1. Sn$_3$SbAs$_2$ (space group No. 42): r²SCAN+rVV10 shear elastic modulus 29.4 GPa, Young's modulus (Y) 75.0 GPa, Poisson's ratio σ 0.28, mass density 6.62 g cm⁻³, inverse volume compressibility 51.0 GPa, universal anisotropy 2.0
2. Ca$_2$Ag$_4$ZnGa$_3$ (space group No. 115): r²SCAN volume per atom 20.4 Å³/atom
3. ordered CuGe$_{0.5}$Si$_{0.5}$Te$_2$ (space group No. 42): r²SCAN+rVV10 magnitude of the Ge quadrupole coupling constant 7.25 MHz, highest zero-field quadrupole resonance frequency of the Ge nuclei 1.19 MHz, V$_{zz}$ at the Si nucleus 0.99 ×10²¹ V/m², asymmetry parameter η of the Si EFG tensor 0.03
4. Ca$_2$MgGa$_3$Al$_4$ (space group No. 115): r²SCAN Ga–Al nearest-neighbor distance 2.49 angstrom, Mg–Al nearest-neighbor distance 2.69 angstrom, Ca–Ga nearest-neighbor distance 3.26 angstrom
5. SrMgInGe$_2$ (space group No. 119): r²SCAN elastic constant C$_{11}$ 100 GPa, elastic constant C$_{12}$ 21.6 GPa, elastic constant C$_{13}$ 32.9 GPa, elastic constant C$_{33}$ 82.5 GPa, elastic constant C$_{44}$ 11.8 GPa, elastic constant C$_{66}$ 26.5 GPa
6. YCo$_3$B$_2$ (space group No. 191): r²SCAN (remark: metallic, and in good metals electrons carry most of the heat) κ$_e$ (Wiedemann–Franz, 300 K) 43 W/(m·K), bulk-to-shear modulus ratio 1.49, longitudinal elastic wave velocity (v$_l$) 7.28 km/s, transverse acoustic velocity 4.33 km/s, Debye sound velocity v$_D$ 4.80 km/s, θ$_{Debye}$ 647 K, theoretical minimum κ$_L$ 1.8 W/(m·K) [expt.: Debye temperature 573 K (calorimetric, specific heat)]
7. Mg2Sn2As3P (space group C2): r²SCAN+rVV10 avg. Bader charge (Mg) 1.60 e, avg. Bader charge (Sn) 0.90 e, avg. Bader charge (As) -1.22 e, avg. Bader charge (P) -1.35 e
8. SrIrCl$_6$ (space group No. 15): r²SCAN+rVV10 avg. Bader charge (Sr) 1.65 e, avg. Bader charge (Ir) 1.21 e, avg. Bader charge (Cl) -0.48 e
9. monoclinic UBa<sub>2</sub>Rb<sub>2</sub>S<sub>6</sub> (space group C2/m, no. 12): HSE06 theoretical direct gap E$_g$^dir 2.40 eV, theoretical SOC-corrected band gap 2.17 eV, theoretical SOC-corrected minimum direct gap 2.19 eV
10. La$_2$VPt$_3$Ge$_4$ (space group No. 115): r²SCAN max. atomic-sphere spin moment m$_s$ 2.11 μ_B
11. AuH3SBr3 (space group Pc): r²SCAN+rVV10 avg. Bader charge (Au) 0.41 e, avg. Bader charge (H) 0.17 e, avg. Bader charge (S) 0.22 e, avg. Bader charge (Br) -0.37 e
12. La$_2$IrZnIn (space group No. 11), 193Ir Mössbauer spectrum: r²SCAN isomer shift at Ir nuclei with respect to a metallic Ir absorber 2.01 mm/s
13. Rb3Bi3ZrS8 (space group R-3m): r²SCAN+rVV10 theoretical SOC-corrected minimum direct gap 1.85 eV
14. CsK2PuI6 (space group R3): r²SCAN+rVV10 heat of formation -1.57 eV/atom
15. NaSm3Ti2Sb2O14 (space group C2/m): r²SCAN m$_e$* 2.20 m0
16. LaAuSi$_2$ (space group No. 63): r²SCAN heat of formation -0.70 eV/atom
17. K3La3ZrO8 (space group R-3m): r²SCAN electron effective mass in the ab plane 0.78 m0, electron effective mass along [001] 1.4 m0
18. CoAsTe (space group No. 61): r²SCAN shifted to the HSE06 gap index of refraction along a at a wavelength of 589 nm 5.55, RI at 589 nm (along b) 5.19, real part of the refractive index for E ∥ c at 589 nm 5.62
19. Sc$_3$AuAl$_3$Si$_2$ (space group No. 189): r²SCAN CIELAB lightness 78, CIE a* -3, CIELAB b* 0.00, colour coordinate C* (CIELAB) 4
20. Ca$_3$Ga$_2$Al$_3$ (space group No. 194): r²SCAN wavelength of the dip in R(λ) 630 nm, R at the reflectance dip 54 %
21. Cs$_2$IrAgH$_6$ (space group No. 164): r²SCAN Ir–H nearest-neighbor distance 1.68 angstrom, Ag–H nearest-neighbor distance 2.26 angstrom, Cs–H nearest-neighbor distance 3.18 angstrom
22. ScTi$_2$Co$_2$ (space group No. 139): r²SCAN R(450 nm) 53 %, R(550 nm) 53 %, R(633 nm) 53 %, R(650 nm) 53 %
23. Mg$_8$RhBi$_2$ (space group No. 12): r²SCAN elastic constant C$_{44}$ 17.2 GPa, elastic constant C$_{55}$ 8.0 GPa, elastic constant C$_{66}$ 7.2 GPa, elastic constant C$_{15}$ -0.4 GPa, elastic constant C$_{25}$ 7.0 GPa, elastic constant C$_{35}$ 8.4 GPa
24. KNaTeO4 (space group P2_1/m, monoclinic): r²SCAN shifted to the HSE06 gap photon energy at which the direct absorption coefficient reaches 1 μm⁻¹ 4.64 eV, theoretical absorption onset energy minus bandgap 0.04 eV, photon energy at which the direct absorption coefficient reaches 10 μm⁻¹ 5.20 eV, 589 nm absorption coefficient due to k-conserving transitions 0.00 per μm, ideal solar cell efficiency for a 0.5 μm thick absorber with direct absorption only 0.0 %
25. Bi$_3$O$_4$F (space group No. 5): r²SCAN heat of formation -1.50 eV/atom
26. C10H8CuN10 (space group P21/c): r²SCAN+rVV10 heat of formation 0.10 eV/atom
27. (ClF2)(AsF6) (space group C2/c): r²SCAN+rVV10 shear elastic modulus 6.6 GPa, Young's modulus (Y) 17.3 GPa, Poisson's ratio σ 0.30, mass density 3.15 g cm⁻³, inverse volume compressibility 14.3 GPa, universal anisotropy 3.0 [expt.: (ClF2)(AsF6) (monoclinic): density 2.874 g/cm³ (single crystal, X-ray density, single-crystal X-ray diffraction)]
28. TaPd$_5$Al$_2$ (space group No. 139): r²SCAN ε″ (interband, 0.5 eV) 20, ε″ (interband, 0.75 eV) 26, ε″ (interband, 1 eV) 25, ε″ (interband, 1.25 eV) 23, ε″ (interband, 1.5 eV) 21, ε″ (interband, 2 eV) 34
29. CsSnSbF6 (space group P3), 119Sn Mössbauer spectrum: r²SCAN chemical isomer shift of tin relative to SnO$_2$ or CaSnO$_3$ 3.30 mm/s, nuclear quadrupole splitting of Sn 2.09 mm/s, V$_{zz}$ at the Sn nucleus -25.2 ×10²¹ V/m², asymmetry parameter η of the Sn EFG tensor 0.00
30. Y12Cu6Ga (space group Im-3): r²SCAN R(450 nm) 51 %, R(550 nm) 54 %, R(633 nm) 52 %, R(650 nm) 54 %
31. SrBi2F11 (space group Ibam): HSE06 theoretical SOC-corrected band gap 0.00 eV
32. RhZn$_2$Ge (space group No. 194): r²SCAN Rh–Ge nearest-neighbor distance 2.39 angstrom, Rh–Zn nearest-neighbor distance 2.63 angstrom